Calculated properties

At the MACE-MPA-0 (machine-learned potential) level, the Fe-Co-Pd compound Fe<sub>2</sub>Co<sub>2</sub>Pd<sub>3</sub> (R3m) (+0.8% isotropic strain within the (0001) plane) shows a strain-induced change in total energy of 1.445 meV per atom and a mean in-plane stress σ<sub>∥</sub> (positive = tensile) of 2.110 GPa.
At the MACE-MPA-0 (machine-learned potential) level, Au2GaSn2 (Cmc21) (+2.4% uniaxial strain along [010], other dimensions held) shows a strain-induced change in total energy of 3.190 meV per atom and a uniaxial normal stress (compression negative) of 1.660 GPa.